Computed values

According to PBE+D3(BJ), SrCd3O4 (Pm-3m) (remark: doubtful) has a D(E) averaged from about 0.4 eV below to about 0.4 eV above E_F of 0.038 states/eV per atom.

At the GGA-PBEsol level, D0c Pt₃Al shows a D(E) averaged from about 0.4 eV below to about 0.4 eV above E_F of 0.519 states/eV per atom, a VRH shear modulus G of 88.29 GPa, a modulus of elasticity (Hill average) of 237.0 GPa, a C11 of 400.8 GPa, a C12 of 147.1 GPa and a C13 of 206.2 GPa.

At the GGA-PBEsol level, fcc Ca (Fm-3m) (remark: doubtful: the average over energy may be far from the value at the Fermi level itself, and can even change the other way) shows a D(E) averaged from about 0.4 eV below to about 0.4 eV above E_F of 1.169 states/eV per atom.

According to MS2, Mg₂AgRh (Fm3̄m) has a D(E) averaged from about 0.4 eV below to about 0.4 eV above E_F of 0.376 states/eV per atom and an enthalpy of mixing ΔH_mix from the Pm3̄m end members MgRh and MgAg of -11.73 meV per atom.

At the GGA-PBE level, titanium (Ti) (Fm3̄m) shows a D(E) averaged from about 0.4 eV below to about 0.4 eV above E_F of 1.689 states/eV per atom.

According to PW91, rock-salt NbC (Fm-3m) has a D(E) averaged from about 0.4 eV below to about 0.4 eV above E_F of 0.357 states/eV per atom.

According to LDA, collapsed tetragonal Ca122 (I4/mmm) has a D(E) averaged from about 0.4 eV below to about 0.4 eV above E_F of 0.641 states/eV per atom.

According to MS2, Ta₃Sn (Pm3̄n) has a D(E) averaged from about 0.4 eV below to about 0.4 eV above E_F of 1.001 states/eV per atom.

According to r²SCAN, CaAg₃ (Pm3̄m) has a D(E) averaged from about 0.4 eV below to about 0.4 eV above E_F of 0.418 states/eV per atom.

According to GGA-PBE, MgTiB4 (Pmmm) has a D(E) averaged from about 0.4 eV below to about 0.4 eV above E_F of 0.264 states/eV per atom.

According to GGA-PBEsol, Mg5Cd (P-62m) has a D(E) averaged from about 0.4 eV below to about 0.4 eV above E_F of 0.341 states/eV per atom, a frequency of the highest optical mode at Γ in the computed cell of 255.4 cm⁻¹ and a ΔH_mix from the P63/mmc end members Cd and Mg of -48.10 meV per atom.

According to RPBE, Nb3Mo (Fm-3m) has a D(E) averaged from about 0.4 eV below to about 0.4 eV above E_F of 0.997 states/eV per atom.

According to GGA-PBEsol, bcc tungsten has a D(E) averaged from about 0.4 eV below to about 0.4 eV above E_F of 0.469 states/eV per atom, a VRH shear modulus G of 158.2 GPa, a modulus of elasticity (Hill average) of 408.9 GPa, a C11 of 551.4 GPa, a C12 of 216.8 GPa and a C44 of 152.3 GPa. In the lab, it shows a shear modulus of 160.6 GPa (293 K), a Young's modulus of 407 GPa (bcc, 293 K), a C11 of 523 GPa (single crystal, 293 K), a C12 of 198 GPa (cubic, single crystal, 293 K) and a C44 of 151 GPa (bcc, single crystal, 298 K).

According to WC+SOC, L12 lanthanum tristannide has a D(E) averaged from about 0.4 eV below to about 0.4 eV above E_F of 0.562 states/eV per atom.

At the LDA level, SrCdO₂ (P4/mmm) (remark: doubtful) shows a D(E) averaged from about 0.4 eV below to about 0.4 eV above E_F of 0.027 states/eV per atom.

According to r2SCAN+D4, KBa3 (Fm-3m) has a D(E) averaged from about 0.4 eV below to about 0.4 eV above E_F of 1.520 states/eV per atom.

At the r²SCAN level, Na₅Mg (P6̄2m) shows a D(E) averaged from about 0.4 eV below to about 0.4 eV above E_F of 0.457 states/eV per atom and a ΔH_mix from the P63/mmc end members Na and Mg of 66.85 meV per atom.

At the GGA-PBE level, osbornite (titanium mononitride) shows a D(E) averaged from about 0.4 eV below to about 0.4 eV above E_F of 0.427 states/eV per atom, a free-carrier plasma energy averaged over all directions of 7.657 eV and a ρ × λ (directional average) of 6.055 10⁻¹⁶ Ω m². Experimentally, it has a plasma energy of 7 eV.

At the AM05 level, LiCu (P4/mmm) shows a D(E) averaged from about 0.4 eV below to about 0.4 eV above E_F of 0.323 states/eV per atom.

At the LDA level, AgPd₃ (Pm3̄m) shows a D(E) averaged from about 0.4 eV below to about 0.4 eV above E_F of 0.895 states/eV per atom.

At the GGA-PBEsol level, LaLuS₂ (P4/mmm) shows a D(E) averaged from about 0.4 eV below to about 0.4 eV above E_F of 0.478 states/eV per atom and an enthalpy of mixing ΔH_mix from the Fm3̄m end members LaS and LuS of 97.42 meV per atom.

According to GGA-PBEsol, Y₂BiAs (P4/mmm) has a D(E) averaged from about 0.4 eV below to about 0.4 eV above E_F of 0.129 states/eV per atom, a VRH shear modulus G of 41.52 GPa, a modulus of elasticity (Hill average) of 103.8 GPa, a frequency of the highest optical mode at Γ in the computed cell of 192.3 cm⁻¹, an enthalpy of mixing ΔH_mix from the Fm3̄m end members YAs and YBi of 91.28 meV per atom and a Hill-averaged Poisson ratio of 0.251.

At the GGA-PBEsol level, Li₂MgAg₃ (P3̄m1) shows a D(E) averaged from about 0.4 eV below to about 0.4 eV above E_F of 0.311 states/eV per atom, a VRH shear modulus G of 17.41 GPa, a modulus of elasticity (Hill average) of 47.41 GPa, a frequency of the highest optical mode at Γ in the computed cell of 357.4 cm⁻¹, an enthalpy of mixing ΔH_mix from the Pm3̄m end members MgAg and LiAg of 2.377 meV per atom and a Hill-averaged Poisson ratio of 0.362.

According to LDA, B2 MgAu has a D(E) averaged from about 0.4 eV below to about 0.4 eV above E_F of 0.264 states/eV per atom.